According to harmonic transition-state theory on RPBE//rev-vdW-DF2, the fragmentation of surface-bound Rh(cyclo[C(CHCH3)CHCHCHCH])(chd) into Rh(chd) and cyclo[C(CHCH3)CHCHCHCH] adsorbates on rhodium (100) (chd: 1,3-cyclohexadiene) (remark: a bond is so stretched that an adsorbate may be little more than its pieces; an adsorbate's ring lies on the surface, and has nearly left its metal; the barrier may be far too high, as the path may not begin at the reactant's lowest pose; the path may not begin at the reactant's pose; DFT didn't follow the whole path) has a log10 of the forward rate constant in s⁻¹ (200 °C) of 8.4, a log10 of the forward rate constant in s⁻¹ (300 °C) of 9.2 and a log10 of the forward rate constant in s⁻¹ (400 °C) of 9.7. According to harmonic transition-state theory on RPBE//rev-vdW-DF2, the decomposition of *CCHC to *CHC and *C on O-modified Ir(211) (O adatom coverage 5.5 nm⁻²) (1.09 nm² cell) has a log10 of the forward rate constant in s⁻¹ (200 °C) of -3.6, a log10 of the forward rate constant in s⁻¹ (300 °C) of -0.7, a log10 of the forward rate constant in s⁻¹ (400 °C) of 1.3 and a log10 of the backward rate constant in s⁻¹ (300 °C, per site at unit coverages) of -5.7.